Computed values

With LC-ωPBE-D3(BJ)/SMD//B3LYP-D4, we obtain for OH⁻-induced Si–N bond breaking in water at the Si(OH)-NH vertex of a Si<sub>4</sub>(NH)<sub>6</sub> cage that represents silicon nitride and carries H at its remaining vertices (3 extra explicit H2O, [etchant] = 1 M, associative pathway) (remark: this method missed its lab check; the change with temperature is unreliable; ωB97M-V's Si-N barriers are far below those from measured etch rates) a log10 k (Eyring, per bond, k in s⁻¹, 80 °C, 1 M etchant) of 3.5.

Calculations on ZrCl<sub>4</sub> on clean Rh(111) (intact molecule, surface coverage 1.01 nm^-2) with vdW-DF2 (remark: the same calculation in r2SCAN+rVV10 missed its lab check) yield an electronic adsorption energy ΔE<sub>ads</sub>, exothermic negative of -1.37 eV.

With r2SCAN+rVV10, we obtain for HfCp2Cl2 adsorbed on α-cristobalite SiO2(101) with 2.4 OSiMe3 and 2.4 OH per nm² (coverage 0.61 per nm², intact) (remark: distant slab atoms move, so it may depend on the cell's size; one of several forms of this termination) a shortest H···Cl hydrogen-bond distance (surface O-H donor) of 2.43 Å, a largest change in d(Hf–C) from the free to the adsorbed molecule of 0.045 Å, a largest change in d(Hf–Cl) from the free to the adsorbed molecule of 0.021 Å and a maximum change in C–C bond length upon adsorption of 0.014 Å.

With PBEsol with a finer k-mesh on r2SCAN+rVV10 geometries, we obtain for a wurtzite Al<sub>0.67</sub>Sc<sub>0.33</sub>N(0001) film sandwiched between Si-terminated NiSi<sub>2</sub>(111) electrodes under short-circuit conditions (8 cation planes thick, ordered alloy with zigzag chains of the rarer cation, fluorite-type NiSi2 strained to fit the film, abrupt single-domain model, polarized from bottom to top, with one N vacancy in the outermost layer at the bottom interface, one per 83 Å², neutral cell) (remark: not checked against measurements) a vacancy formation energy E<sub>f</sub> (N<sub>2</sub> reference at 0 K, no correction) of 2.43 eV.

Calculations on a vacuum-separated Hf<sub>0.5</sub>Zr<sub>0.5</sub>O<sub>2</sub> (111) slab containing 8 cation planes and constructed from the non-centrosymmetric orthorhombic structure (space group Pca2_1) (polar axis along c, alternating Hf and Zr planes, clean surfaces) with r2SCAN+rVV10 (remark: not checked against measurements) yield an out-of-plane distance between metal-ion layers 1 and 2, numbered from the positively poled face of 2.952 Å, an out-of-plane distance between metal-ion layers 2 and 3, numbered from the positively poled face of 2.964 Å, an out-of-plane distance between metal-ion layers 3 and 4, numbered from the positively poled face of 2.964 Å, an out-of-plane distance between metal-ion layers 4 and 5, numbered from the positively poled face of 2.965 Å, an out-of-plane distance between metal-ion layers 5 and 6, numbered from the positively poled face of 2.966 Å and an out-of-plane distance between metal-ion layers 6 and 7, numbered from the positively poled face of 2.961 Å.

With r²SCAN, we obtain for Ti-substituted HfO<sub>2</sub> with the tetragonal P42/nmc structure and an Ti cation fraction of 12.5% (unstressed, disorder represented by a single Hf<sub>28</sub>Ti<sub>4</sub>O<sub>64</sub> quasirandom cell) (remark: not checked against measurements; the tetragonal cell is distorted, and is tetragonal only on average) a shortest cell edge in the pseudocubic setting of 5.037 Å, an intermediate-length cell edge in the pseudocubic setting of 5.049 Å and a largest of the three pseudocubic cell lengths of 5.244 Å.

Calculations on an O atom (bonded to 1 In and 2 Ga at 1.84 to 2.21 Å) in amorphous indium gallium oxide with an atomic In:Ga ratio of 1:2 (defect-free, melt-quenched sample 2) with r²SCAN (remark: such values missed their lab check; a learned potential made the glass) yield a C_Q(¹⁷O) of -2.89 MHz and an asymmetry parameter η of the electric field gradient tensor of 0.82.

Calculations on the SiH(OSiH<sub>3</sub>)<sub>2</sub>–OSiH<sub>3</sub> + HF/H<sub>3</sub>O⁺ reaction in water (Si–O cleavage, cluster model of hydrogen silsesquioxane) (3 additional explicit water molecules, 1 M preassociated etchant, associative pathway) with ωB97M-V/C-PCM//B3LYP-D4 (remark: this method missed its lab check) yield a Gibbs energy of activation at 25 °C taken as the largest increase from the reactants or any preceding minimum of 85.6 kJ mol⁻¹ and a per-bond log10 TST rate (rate in s⁻¹) for 1 M preassociated etchant at T = 25 °C of -2.2.

With binary-encounter-Bethe (BEB) theory on Hartree-Fock orbitals with an ωB97M-V threshold, we obtain for gaseous Mo(C2H4)(CO)2 (name: dicarbonyl(ethylene)molybdenum) (remark: not checked against measurements; Hartree-Fock's electronic state may differ from DFT's) a total electron-impact ionization cross section at 50 eV of 15.9 Å², a total electron-impact ionization cross section at 70 eV of 16.9 Å², a total electron-impact ionization cross section at 100 eV of 16.6 Å², a total electron-impact ionization cross section at 200 eV of 13.5 Å², a total electron-impact ionization cross section at 500 eV of 8.06 Å² and a total electron-impact ionization cross section at 1000 eV of 4.93 Å².

Calculations on the reaction NH2* + H* → NH3(g) (recombinative desorption) at two neighbouring top atoms (Ga-NH2 and Ga-H) on otherwise hydrogen-covered GaN (0001) face with a single Mg atom incorporated at the closest equivalent outermost-layer site not directly bonded to the reaction center (75% H coverage of the top-layer atoms, lateral cell area 1.05 nm²) with rev-vdW-DF2//r2SCAN+rVV10 (remark: not checked against measurements; the surface rearranged as it relaxed) yield an energy change of reaction, final state = separated products of 0.49 eV, a reaction energy, final state = products on the surface before desorption of -0.79 eV and a desorption energy of the gas-phase product of 1.28 eV.

With r2SCAN+rVV10, we obtain for Zn-doped polar orthorhombic ZrO<sub>2</sub> (Pca2₁) with Zn on 3.12% of cation sites and charge-compensating vacancies on 1.56% of O sites ((111) film, in-plane biaxial strain +2%, a single quasi-random Zr<sub>31</sub>ZnO<sub>63</sub> configuration) (remark: not checked against measurements) a unit-cell parameter a of 5.319 Å, a b-axis lattice constant of 5.100 Å and a c lattice parameter of 5.122 Å.

Calculations on In-doped wurtzite AlN with In on 16.7% of cation sites ((0001) film, in-plane biaxial strain +1%, a single quasi-random Al<sub>40</sub>In<sub>8</sub>N<sub>48</sub> configuration) with r2SCAN+rVV10 (remark: this method missed its lab check) yield a thickness coupling coefficient kt² of 7.5 %.

With PBE0-D3(BJ), we obtain for the gas-phase reaction WH2Cp2 → WHCp2 + H (remark: not checked against measurements) a heat of reaction, ΔH, at 298 K of 299.1 kJ mol⁻¹ and a ΔS<sub>rxn</sub> (298 K, 1 bar) of 126 J/(mol K).

With ωB97M-V/C-PCM//B3LYP-D4, we obtain for the solution-phase reaction SiF(OSiH<sub>3</sub>)<sub>3</sub> + H<sub>2</sub>O → HF + Si(OH)(OSiH<sub>3</sub>)<sub>3</sub> (solvent: water) (1 M in pure H2O, no dissociation, no explicit solvent waters) (remark: checked against only a few measurements) a Δ<sub>r</sub>G(25 °C) of 30.3 kJ mol⁻¹.

With HSE06 on r2SCAN+rVV10 geometries, we obtain for polar orthorhombic (Pca21) Hf<sub>0.5</sub>Zr<sub>0.5</sub>O<sub>2</sub> with Ca on 6.25% of the cation sites and W on 6.25% of the cation sites (zero external stress, single Hf<sub>14</sub>Zr<sub>14</sub>Ca<sub>2</sub>W<sub>2</sub>O<sub>64</sub> SQS cell, lowest-lying free (unconstrained) switching path found, 32-f.u. cell) a theoretical band gap (at the transition state) of 4.25 eV.

With r2SCAN+rVV10, we obtain for Nb_3/ML-MoS<sub>2</sub> (ML = monolayer) (lowest-energy structure lying parallel to the surface) a d<sub>min</sub>(Nb-Nb) in the cluster of 2.70 Å, a shortest distance to a surface S atom of 2.32 Å, a net Bader charge of the cluster of 2.41 e, a Hirshfeld-partitioned net spin moment on the supported cluster of 0.5 μB and a cluster adhesion energy referenced to the unrelaxed gas-phase cluster in its supported shape (positive means bound) of 6.72 eV.

With PBEsol on HSE06 geometries, we obtain for an interstitial tantalum atom in beta-trisilicon tetranitride (P6<sub>3</sub>/m, no. 176) (charge 0, spin 1/2, about S6 symmetry, nucleus: N with 3 Si at 1.72 to 1.74 Å, 3.34 Å from the atom with the most spin, mean of 6 alike) a ¹⁴N isotropic hyperfine coupling constant of 2.95 MHz, a ¹⁴N anisotropic hyperfine constant b (A∥ = a + 2b) of 0.57 MHz, a ¹⁴N quadrupole coupling constant e²qQ/h of -2.15 MHz and a local spin population from Voronoi analysis of 0.022 electrons.

Calculations on the reaction SiH3(NiPr2) → SiH2(NiPr2)* + H* (SiH3(NiPr2) = (diisopropylamino)silane) at a full inhibitor layer of aniline (bound by aniline → C6H6N* + ½ H2; 2.0 per nm²) on bare W(110) (1.48 nm² cell, gas at 10 Pa) with transition-state theory on optB88-vdW//r2SCAN+rVV10 (remark: not checked against measurements; with estimated vibrations) yield a log k (base 10, k in s⁻¹) for the surface reaction from the adsorbed state at 250 °C of 12.7.

With PBEsol, we obtain for Pd at the coincidence-lattice interface between Cu(111) and Si-terminated 3C-SiC(111) (one solute atom per 0.72 nm², with SiC strained -1.4% and -1.4% to fit a 13:9 surface-cell match at 13.9° rotation) (remark: not checked against measurements; an idealized interface, with no sites tried inside the SiC) an E<sub>seg</sub> at the most favorable segregation site, relative to a substitutional site in bulk Cu (negative if bound) of -0.23 eV.

With HISS, we obtain for Au on Ga's site in wurtzite GaN (P63mc) (net spin 2 μB at charge 0 and 1 μB at charge -1) (remark: such values missed their lab check) a PL FWHM (0 K, electron capture, initial charge 0) of 0.33 eV and a full width at half maximum of the emission band at 0 K for hole capture at charge -1 of 0.31 eV.

Calculations on a Ga atom (bonded to 5 O; to 4 O without the defect; 2.46 Å from the defect) at interstitial H (charge -1; as a hydroxyl; nearest metals Zn at 2.4 Å, Ga at 2.4 Å, Ga at 2.5 Å, Ga at 2.6 Å and In at 2.7 Å) in low-density a-InGaZnO<sub>4</sub> (ρ = 5.53 g/cm³) with LAK on r2SCAN geometries (remark: such values missed their lab check; a learned potential made the glass; metals trap two of the electrons, and in HSE06 such forms are almost never as stable as charge +1; includes a lasting rearrangement of the glass) yield a NQCC C_Q for Ga-71 of 15.1 MHz.

With rev-vdW-DF2//r2SCAN+rVV10, we obtain for the reaction Ge2H6(g) → GeH3* + GeH3* (dissociative adsorption) at two neighbouring rebonded atoms at a step's foot (bare Ge and bare Ge) on otherwise H-covered Si(001)-2×1 with rebonded SB steps (4.73 nm² cell) (remark: r2SCAN+rVV10 missed its lab check on barriers) an activation energy from the adsorbed state of 0.51 eV, an apparent activation energy (TS relative to the separated reactants) of -0.15 eV and a reverse barrier of 2.09 eV.

Calculations on a Ga atom (bonded to 4 O; to 5 O without the defect; 2.32 Å from the defect) at an O vacancy holding two H (charge +2; as one H on metal and a hydroxyl; the missing O was bonded to 2 Ga and 2 Zn; nearest metals Ga at 1.8 Å, Zn at 2.2 Å, Ga at 2.3 Å, Zn at 2.5 Å and Ga at 3.2 Å) in amorphous gallium zinc oxide with an atomic Ga:Zn ratio of 5:1 with r²SCAN (remark: not checked against measurements; a learned potential made the glass; without the cell's charged background, about 0.2 eV higher per unit of positive charge; with the core hole its sign may differ) yield a Ga 1s binding energy shift in the initial-state approximation, relative to the Ga mean in the pristine film of 0.63 eV and a defect-induced initial-state shift in the Ga 1s binding energy of the same atom of 0.66 eV.

Calculations on F atom loss from gaseous TaF(OH) to form Ta(OH) with ωB97M-V//ωB97X-D3(BJ) (remark: not checked against measurements; a ground state's spin is unsure) yield a 0 K bond dissociation energy of 6.53 eV.